- Si$_2$GeSn (P3m1), -1% (10-10) biaxial strain: AM05 (remark: doubtful: the average over energy may be far from the value at the Fermi level itself, and can even change the other way) density of states within about 0.2 eV of the Fermi level 0.116 states/eV per atom
- A15 Ti$_3$Pt: DFT-LDA density of states within about 0.2 eV of the Fermi level 1.278 states/eV per atom
- HfMo2TiN2 (Pm): GGA-PBEsol density of states within about 0.2 eV of the Fermi level 0.446 states/eV per atom, shear modulus (Hill average) 148.2 GPa, Young's modulus (Hill average) 374.1 GPa, Drude plasma energy (mean over directions) 4.367 eV, resistivity times mean free path, ρλ (mean over directions) 11.99 10⁻¹⁶ Ω m², Poisson's ratio (Hill average) 0.262
- PtAu$_3$ (Pmm2): r²SCAN density of states within about 0.2 eV of the Fermi level 0.390 states/eV per atom, mean Fermi velocity 8.157 10⁵ m/s, Drude plasma energy (mean over directions) 6.733 eV, resistivity times mean free path, ρλ (mean over directions) 9.907 10⁻¹⁶ Ω m²